First-principles data

r2SCAN+rVV10 run on orthorhombic La3SbS2 (Immm) finished: elastic tensor component C44 = 21.8 GPa, elastic tensor component C55 = 79.7 GPa, elastic tensor component C66 = 24.1 GPa
r2SCAN run on cubic Ta6AlSb (tantalum aluminum antimonide) (Pm-3) finished: shear modulus μ = 52.0 GPa, Young's modulus of elasticity = 143 GPa, Poisson ratio = 0.38, mass density = 14.3 g cm⁻³, bulk modulus (K) = 193 GPa, elastic anisotropy index Aᵁ = 0.57
r2SCAN run on monoclinic Y4Ta2Al3C3 (yttrium tantalum aluminum carbide) (C2/c) finished: minimum tantalum–carbon bond distance d_min = 2.13 Å, minimum yttrium–carbon bond distance d_min = 2.49 Å, Al–Al nearest-neighbor distance = 2.61 Å
r2SCAN run on monoclinic intermetallic Y4CuAl (C2/c) finished: per-atom electron population of the occupied Y(4d) states = 2.0, mean energy of the filled yttrium 4d states measured from the Fermi level = -1.25 eV, per-atom electron population of the occupied Cu(3d) states = 9.7, mean energy of the filled copper 3d states measured from the Fermi level = -3.36 eV, per-atom electron population of the occupied Al(3p) states = 2.6, mean energy of the filled aluminum 3p states measured from the Fermi level = -1.46 eV
r2SCAN run on Ba2RhIr (Amm2), 193Ir Mössbauer spectrum finished: isomeric shift of iridium referred to Ir metal = 2.47 mm/s
r2SCAN run on Mn2As3 (C2/m) finished: product of resistivity and electron mean free path along the least favourable axis = 32.9 ×10⁻¹⁶ Ω m², transport spin polarization = 60 %
r2SCAN run on orthorhombic intermetallic BaZnGa2Sn (Imm2) finished: unscreened plasma energy of the conduction electrons = 3.95 eV, lowest bare plasma energy over all polarisations = 2.57 eV, position of the lowest plasmon resonance = 11.62 eV, solar absorptance α_s (opaque) = 38 %, light transmittance τ_v of a 10 nm layer = 19 %, width of the photon-energy range with hyperbolic dispersion = 0.00 eV
r2SCAN run on Sc2Ir2Zn (C2/c) finished: unsigned quadrupole coupling constant (QCC) of Zn = 28.0 MHz, position of the highest-frequency peak in the zinc NQR spectrum = 8.34 MHz
r2SCAN run on tetragonal Zr4NbTe4 (zirconium niobium telluride) (I4/m) finished: mean Bader charge on zirconium atoms = 1.22 e, mean Bader charge on niobium atoms = -0.02 e, mean Bader charge on tellurium atoms = -1.22 e
r2SCAN run on tetragonal intermetallic Ti4RhAu (P4/mmm) finished: elastic tensor component C11 = 267 GPa, elastic tensor component C12 = 91.1 GPa, elastic tensor component C13 = 130 GPa, elastic tensor component C33 = 186 GPa, elastic tensor component C44 = 93.8 GPa, elastic tensor component C66 = 60.8 GPa
r2SCAN+rVV10 run on triclinic C14H11GdN2O11 (P-1) finished: hole eff. mass (8° from bc-plane normal) = 5.0 m_e, effective mass of holes at 16° to the ac-plane normal = 15 m_e, hole effective mass at 18° from the c axis = 32 m_e
r2SCAN run on tetragonal intermetallic Mn3Pd5 (P4/mmm) finished: shear modulus μ = 62.6 GPa, Young's modulus of elasticity = 165 GPa, Poisson ratio = 0.32, mass density = 9.80 g cm⁻³, bulk modulus (K) = 149 GPa, elastic anisotropy index Aᵁ = 1.0